First-principles data

Formula	Case	Functional	Remark	NQCC C_Q for ¹⁷O [MHz]
amorphous InGaZnO4 (cooled at 270 K/ps)	O atom (bonded to 1 In and 2 Ga; 3.57 Å from the defect) at interstitial H (charge -1; as a hydroxyl; nearest metals Ga at 2.5 Å, Zn at 2.6 Å, Ga at 2.6 Å, In at 2.8 Å and Ga at 3.0 Å)	HSE06 on r2SCAN geometries	such values missed their lab check; a learned potential made the glass; metals trap two of the electrons, and in HSE06 such forms are almost never as stable as charge +1; includes a lasting rearrangement of the glass	6.06